crystal & space group & system & method & theoretical band gap [eV] \\
\hline
stannite SnCdAg$_{2}$S$_{4}$ & - & lattice fixed to that of Ag$_{2}$ZnSnS$_{4}$ & HSEsol & 1.29 \\
CuSr$_{2}$Ge & Amm2 & - & HSE06 hybrid DFT & 0.00 \\